Calculations on KMo4N3O3 (P-4m2) with PBE yield a ρ_calc of 6.34 g cm⁻³, a formation energy ΔE_cp relative to the most competing phases of 117 meV atom⁻¹, a cohesive energy (E_coh) of 5.71 eV atom⁻¹ and an electronic density of states at the Fermi level N(E_F) of 0.26 per eV per atom.